Computed values

AlB2-type LuB2, (10-11) face by DFT-r2SCAN -> surface formation energy 2.19 J m⁻²
Sr2MnCu2N (space group Cmmm), (150) face by DFT-r2SCAN -> surface formation energy 0.79 J m⁻²
Ga28As6P21N (space group R3), (14-50) face by DFT-r2SCAN -> surface formation energy 0.86 J m⁻²
Mg4Zn7O11 (space group Cc), (010) surface by DFT-r2SCAN -> surface formation energy 1.24 J m⁻²
Ru7IrO16 (space group Immm), (010) face by DFT-r2SCAN -> surface formation energy 1.32 J m⁻²
MgHf(BO3)2 (space group R-3), (0001) face by DFT-r2SCAN -> surface formation energy 1.16 J m⁻²
Y15Ga3TeS11 (space group P1), (1-10) face by DFT-r2SCAN -> surface formation energy 0.87 J m⁻²
Si2BP (space group I-42d), (101) face by DFT-r2SCAN -> surface formation energy 1.81 J m⁻²
Na2Zn3O4 (space group C2/c), (110) surface by DFT-r2SCAN -> surface formation energy 0.67 J m⁻²
Zn19Hf20N40 (space group Cm), (20-1) face by DFT-r2SCAN (remark: may be polar) -> surface formation energy 1.65 J m⁻²
cubic spinel ZnGa2O4, (100) face, alt. termination by DFT-r2SCAN (remark: may be polar) -> surface formation energy 1.89 J m⁻²
HfTi2 (space group P6/mmm), (10-11) face by DFT-r2SCAN -> surface formation energy 2.00 J m⁻²
Cs3CaH5 (space group Immm), (010) face by r2SCAN+rVV10 -> surface formation energy 0.27 J m⁻²
TiTaMo (space group I4mm), (105) face by DFT-r2SCAN -> surface formation energy 2.46 J m⁻²
RbLiCuAlSnS5 (space group P2221), (201) face by DFT-r2SCAN -> surface formation energy 0.50 J m⁻²
CNAS (Ca3Al3NbSi2O14), (11-21) face by DFT-r2SCAN -> surface formation energy 1.22 J m⁻²
PaGe (space group Fm-3m), (100) surface by DFT-r2SCAN -> surface formation energy 1.17 J m⁻²
SrMo2O4(AsO4)2 (space group P21/c), (102) face by DFT-r2SCAN -> surface formation energy 0.51 J m⁻²
Dy2Hf2O7 (space group Fd-3m), (110) surface by DFT-r2SCAN -> surface formation energy 1.46 J m⁻²
Nd3CuSiS7 (space group P63), (11-21) face by DFT-r2SCAN -> surface formation energy 0.80 J m⁻²
TaMo7Ge4Si12 (space group I4/mmm), (110) face by DFT-r2SCAN -> surface formation energy 2.16 J m⁻²
MgZr2N3 (space group Pnma), (203) face by DFT-r2SCAN -> surface formation energy 1.42 J m⁻²
RbPaO3 (space group Pm-3m), (100) face by DFT-r2SCAN -> surface formation energy 0.88 J m⁻²
Ho8Ga15Sb (space group P-6m2), (11-22) face by DFT-r2SCAN -> surface formation energy 1.11 J m⁻²
Y2RuIr (space group P4/mmm), (111) surface by DFT-r2SCAN -> surface formation energy 1.76 J m⁻²
Ge3Si (space group P3m1), (11-20) surface by r2SCAN+rVV10 -> surface formation energy 1.26 J m⁻²
Ca3B2N4 (space group I213), (100) face by DFT-r2SCAN -> surface formation energy 1.12 J m⁻²
Y6Pt7Ag (space group R-3), (10-10) face by DFT-r2SCAN -> surface formation energy 1.21 J m⁻²
Cs4AsO3 (space group R-3m), (0001) surface by r2SCAN+rVV10 -> surface formation energy 0.11 J m⁻²
Li6MgTe4 (space group P-4m2), (201) surface by DFT-r2SCAN -> surface formation energy 0.39 J m⁻²
Mg2Ni3Pt (space group R-3m), (01-12) face by DFT-r2SCAN -> surface formation energy 1.74 J m⁻²
Hf2Mo3N6 (space group P63/mcm), (11-21) surface by DFT-r2SCAN -> surface formation energy 1.74 J m⁻²